Task: estimate the G0W0@r2SCAN + r2SCAN relaxation energies result for the S_O defect in monoclinic zirconium(IV) oxide [#14] (Wyckoff position 4e, coordinated by 3 Zr and 1 O at an average distance of 2.21 Å) (remark: an unsure finite-size correction; the host's gap may be too narrow; not converged with the cell's size; not checked against measurements).
Answer: charge-state transition level (6+/4+) referenced to the VBM 1.20 eV and charge-state transition level (4+/2+) referenced to the VBM 1.47 eV

Task: estimate the hybrid DFT (HSE06) result for the Pt_Si defect in 4H-carborundum [#186] (at the h site of Si, total magnetic moment 2 μ_B for q = 0 and 3 μ_B for q = -1) (remark: the spin is unsure).
Answer: charge-state transition level (0/1−) referenced to the VBM 1.70 eV and charge-state transition level (0/1−) under the CBM 1.44 eV

Task: estimate the G0W0@r2SCAN + r2SCAN+rVV10 relaxation energies result for the Ga_Mo defect in 2H-molybdenum(IV) selenide [#194] (remark: a charge may not be stable; a doubtful quasiparticle; not converged with the cell's size; not checked against measurements).
Answer: charge-state transition level (2−/3−) referenced to the VBM 1.45 eV

Task: estimate the hybrid DFT (HSE06) result for F on Te's site in free-standing monolayer 2H-WTe2 (remark: the defect holds the carrier little better than the perfect sheet does; such values missed their lab check).
Answer: charge-state transition level (1−/2−) referenced to the VBM 1.86 eV, charge-state transition level (1−/2−) under the CBM -0.34 eV and vacuum-aligned ε(-1/-2) -3.13 eV